Computed values

Crystal & Symmetry & System & Functional & Remark & Result & measured \\
\hline
Li3NbO4 & I-43m & Y substituting for Nb, 1 in 4 & optPBE-vdW & - & net spin magnetic moment per cell 1.999 μB; largest local spin magnetic moment μ$_{spin}$ 0.329 μB & - \\
WO3 & P4/nmm & - & DFT-HSE06 & - & formation energy from the elements -2.12 eV per atom & WO3 (yellow, P21/c): formation enthalpy = -840 kJ/mol (298 K) \\
CaLaPd$_{5}$As$_{2}$ & P4/mmm, no. 123 & - & DFT-PBEsol & - & density of states N(E) averaged over approximately E$_{F}$ ± 0.4 eV 0.326 states/eV per atom & - \\
Cd$_{6}$S$_{4}$TeSe & C2, no. 5 & - & BLYP & doubtful: it includes the strain energy of another functional's geometry & excess enthalpy over a mechanical mixture of C2/c Cd$_{3}$S$_{2}$Se and C2/c Cd$_{3}$S$_{2}$Te 1.032 meV per atom & - \\
Y2TaNbSi2 & P-4m2 & neutral H interstitial, 24-atom cell & r2SCAN+SOC & - & density of states N(E) averaged over approximately E$_{F}$ ± 0.4 eV 0.623 states/eV per atom & - \\
BaIrIn$_{2}$ (11$\bar{2}$0) surface & R3m, no. 160 & 7.0 Å thick film & PET-MAD-S 1.6 (machine-learned potential) & - & surface energy per unit area 0.72 J/m² & - \\
Hf$_{5}$S$_{3}$Se$_{5}$Te$_{2}$ & P3m1, no. 156 & I$_{Se}$ (site 2 of 5), 1 in every 15 substituted & HSE06+D3(BJ) & - & ΔE$_{sub}$ 0.51 eV & - \\
Al$_{4}$CO$_{4}$ & Cmc2$_{1}$, no. 36 & Cl$_{C}$, 1 in every 4 substituted & DFT-PBEsol & - & ΔE$_{sub}$ 2.70 eV & - \\
FeNiTe & P-3m1 & sheet, 1 layer & r2SCAN+rVV10 & doubtful & orbital magnetic moment μ$_{L}$ of the most magnetic species 0.053 μB & - \\
Ti$_{2}$TaSi$_{2}$ & P4/mbm, no. 127 & - & PET-MAD-S 1.6 (machine-learned potential) & - & formation energy from the elements -0.79 eV per atom & - \\
Sc$_{2}$Cr$_{2}$CSi$_{2}$ (100) surface & C2/m, no. 12 & 4.2 Å thick film & DFT-HSE06 & - & magnetic moment 1.24 μB per atom & - \\
FePd$_{9}$Ag$_{2}$ & P4/mmm, no. 123 & neutral V$_{Pd}$ (site 2 of 4), 24-atom cell, chemical potentials of the pure elements & optPBE-vdW & doubtful: it includes the strain energy of another functional's geometry & defect formation energy 0.88 eV & - \\
Cu$_{2}$GeS$_{3}$ & Imm2, no. 44 & Se$_{S}$ (next to 3 Cu and 1 Ge), 1 in every 15 substituted & DFT-PBEsol & - & ΔE$_{sub}$ 0.38 eV & - \\
SrRu$_{2}$O$_{6}$ & P$\bar{3}$1m, no. 162 & Mn$_{Ru}$, 1 in every 6 substituted & DFT-r2SCAN & doubtful: the moment doesn't fit the electron count, so bands are partly filled on this k-mesh & net spin magnetic moment per cell 0.786 μB; largest local spin magnetic moment μ$_{spin}$ 2.529 μB & - \\
HfNb2VN4 & P3m1 & (11-20) surface, 5.9 Å film & DFT-r2SCAN & doubtful: differences from other cells or methods may come from unequal k-meshes, smearings or other settings & largest local spin magnetic moment μ$_{spin}$ 1.048 μB & - \\
NaMg$_{2}$InSe$_{4}$ (100) surface & I$\bar{4}$2m, no. 121 & 9.4 Å thick film & PBEsol+D3 & - & electron affinity (EA) 3.97 eV & - \\